Simulation summary

- K2Te [Fm-3m], plane: (1 1 1), along: 1 -1 0: r²SCAN ideal shear stress τ_max 1.5 GPa, shear strain γ at the maximum of the stress–strain curve 25 %